Calculated properties

Y6Zn3Al2Ga intermetallic (Immm, no. 71)
functional: r²SCAN
mean distance from Ga to its 8 nearest neighbours: 3.081 Å

Ga1 Hf3 In2 Ir3 Mg3 (Imm2, no. 44)
functional: HSE
mean distance from Ga to its 8 nearest neighbours: 2.740 Å